Calculated properties

BLYP predicts that tetragonal Rb₂MgI₄ (I4/mmm) has a heat of formation of -1.40 eV atom⁻¹.
DFT-LDA predicts that hexagonal CuAg (P-6m2) has a heat of formation of 0.14 eV atom⁻¹.
RPA@r²SCAN gives cubic ZrPtRuZn (F-43m) a heat of formation of -0.68 eV atom⁻¹.
HSE gives cubic lithium arsenide (Li₃As) (Fm-3m) a heat of formation of -0.79 eV atom⁻¹. In the lab, Li3As (P63/mmc) shows a formation enthalpy of -340 kJ/mol.
SevenNet-l3i5 (machine-learned potential) predicts that orthorhombic KBa₂BiO₅ (Immm) has a heat of formation of -1.86 eV atom⁻¹.
optB88-vdW predicts that triclinic HgHI (P1) has a heat of formation of -0.36 eV atom⁻¹.
r²SCAN gives cubic Sc₄C₃ (I-43d) a heat of formation of -0.71 eV atom⁻¹.
PBEsol+D3(BJ) gives hexagonal BaGeSb (P-6m2) a heat of formation of -0.64 eV atom⁻¹.
AM05 predicts that trigonal Ca₃YAl₈ (P3m1) (remark: doubtful: it includes the strain energy of another functional's geometry) has a heat of formation of -0.34 eV atom⁻¹.
DFT-LDA gives tetragonal SrAg₂PtGe (I4mm) a heat of formation of -0.40 eV atom⁻¹.
HSE gives orthorhombic Zr₂Ru₃IrSi₃ (Amm2) (remark: doubtful: it includes the strain energy of another functional's geometry) a heat of formation of -0.98 eV atom⁻¹.
GGA-PBEsol predicts that CaMgSc4In6 (C2/m) has a heat of formation of -0.39 eV atom⁻¹.
DFT-LDA gives Ta2Ru (I4/mcm) a heat of formation of -0.07 eV atom⁻¹.
PET-MAD-S 1.6 (machine-learned potential) gives hexagonal Ga₅C₃N (P6₃mc) a heat of formation of 0.20 eV atom⁻¹.
r²SCAN gives rhombohedral In₆WO₁₂ (R-3) a heat of formation of -1.94 eV atom⁻¹.
HSE gives Na2AgInSe2 (P-6m2) a heat of formation of -0.52 eV atom⁻¹.
r²SCAN+SOC predicts that trigonal In₃AlP₂Sb₂ (P3m1) has a heat of formation of -0.27 eV atom⁻¹.
GGA-PBEsol gives tetragonal Ba₃Ga₂O₆ (I4/mmm) a heat of formation of -2.40 eV atom⁻¹.
vdW-DF3-opt1 predicts that monoclinic K₅AuI₂Br₂ (Cm) (remark: doubtful: it includes the strain energy of another functional's geometry) has a heat of formation of -1.54 eV atom⁻¹.
r²SCAN gives Ca2SbH (P4/nmm) a heat of formation of -1.04 eV atom⁻¹.
PET-OMat-S (machine-learned potential) predicts that tetragonal MgLaZn₂In (I-4m2) has a heat of formation of -0.36 eV atom⁻¹.
PET-OMat-S (machine-learned potential) predicts that tetragonal Zr₄PdAg (P4/mmm) has a heat of formation of -0.30 eV atom⁻¹.
WC gives orthorhombic La₂Ru₂Zn (Immm) a heat of formation of -0.23 eV atom⁻¹.
MACE-MPA-0 (machine-learned potential) gives cubic TiAuGa (F-43m) a heat of formation of -0.32 eV atom⁻¹.